{"compound": "HfTaB₃", "space_group": "#63", "method": "r²SCAN", "E_form [eV per atom]": -0.98}
{"compound": "La₃Ag₄Au₂", "space_group": "#12", "method": "r²SCAN", "E_form [eV per atom]": -0.51}
{"compound": "MnCu₂Zn₆", "space_group": "#12", "method": "r²SCAN", "E_form [eV per atom]": -0.05}
{"compound": "TaV2Si6", "space_group": "C222", "method": "r²SCAN", "E_form [eV per atom]": -0.44}
{"compound": "Cs₂RbOF", "space_group": "#63", "method": "r²SCAN+rVV10", "E_form [eV per atom]": -1.84}
{"compound": "BaNiCuP₂", "space_group": "#119", "method": "r²SCAN", "E_form [eV per atom]": -0.74}
{"compound": "CaLa₂Ni₉", "space_group": "#166", "method": "r²SCAN", "E_form [eV per atom]": -0.21}
{"compound": "Ag₂HfF₆", "space_group": "#136", "method": "r²SCAN", "E_form [eV per atom]": -2.77}
{"compound": "CaCuAs₂O₇", "space_group": "#14", "method": "r²SCAN+U", "E_form [eV per atom]": -1.80}
{"compound": "Y8NiZn2", "space_group": "C2/m", "method": "r²SCAN", "E_form [eV per atom]": -0.16}
{"compound": "SrCaZnF₆", "space_group": "#163", "method": "r²SCAN", "E_form [eV per atom]": -3.62}
{"compound": "ZnPd2AuO6", "space_group": "Cmmm", "method": "r²SCAN", "E_form [eV per atom]": -0.64}